First-principles data

r²SCAN run on O at the symmetric Σ9 (114)[1-10] tilt GB in Rh (fcc), interstitial segregant, 0.82 atoms/nm² of boundary finished: smallest distance between an oxygen atom and any rhodium atom = 1.94 Å, QTAIM (Bader) atomic charge of the O solute = -0.86 e, segregation-induced normal expansion of the grain boundary, relative to the undecorated boundary = 0.07 Å